Task: estimate the RPBE at r²SCAN's lattice result for a Si-on-C antisite defect next to an interstitial H atom ($\mathrm{Si_{C}}$–$\mathrm{H_{i}}$) in 4H-SiC (P6$_3$mc) (4H polytype, charge +1, Cs symmetry, local vibrational mode: the highest of 3, mainly a stretch of Si-H).
Answer: harmonic wavenumber 2080 cm-1

Task: estimate the r²SCAN+rVV10 result for a gain peak (mostly the symmetric Si-H stretch of SiH3 bonded to Ge) in the infrared difference spectrum (after less before, reacting groups only, field normal to the surface, 20 cm-1 line width) of the step SiH4(g) → SiH3* + H* (at two bonded surface atoms (bare Ge and bare Ge)) on otherwise H-terminated Ge(110) (lateral cell size 1.4 nm²) (remark: the product may have lower forms).
Answer: harmonic wavenumber 2195 cm-1